First-principles data

crystal & case & method & remark & result \\
\hline
a bilayer of boron phosphide on WSSe (Se-W-S from the bottom) midway between AbA Bc and AbA Ca stacking & sites lettered from the bottom, anions in capitals, strained to a common lattice & HSE06-D3(BJ) on r2SCAN+rVV10 geometries & not checked against measurements; sensitive to the layer spacing, which this method didn't relax & E_rel vs. AbA Bc stacking 35.10 meV per unit cell \\
bilayer of boron phosphide on MoSSe (S-Mo-Se from the bottom) with its upper layer shifted 1/6 of the cell's long diagonal from AbA Ab stacking & sites lettered from the bottom, anions in capitals, strained to a common lattice, AbA Bc is at 1/3 & r2SCAN+rVV10 & not checked against measurements & E_rel vs. AbA Bc stacking 28.85 meV per unit cell; interlayer distance between facing atomic planes 3.658 Å; potential step (top vacuum minus bottom vacuum) 849.3 mV \\